the Mo(N(CH3)2)4/O2 thermal ALD process for Mo on Mo(110) (doses: 10 Pa for 2 s then 100 Pa for 10 s, with 5 s purges) was studied in a mean-field microkinetic model on RPBE//rev-vdW-DF2 (worse than guessing on published processes) (remark: this model missed its lab check; the model has no sink for the precursor's carbon, so any that stays limits growth; saturation is unsure, as dense layers rebuild the surface; no growth of Mo, with solid Mo4O11 favoured; that may be false, as this functional puts deposition too far uphill), where its net areal density of Mo atoms added per cycle at 100 °C equals 0.00 atoms/nm², its net areal density of Mo atoms added per cycle at 200 °C equals 0.00 atoms/nm², its net areal density of Mo atoms added per cycle at 300 °C equals 0.00 atoms/nm² and its net areal density of Mo atoms added per cycle at 400 °C equals 0.00 atoms/nm².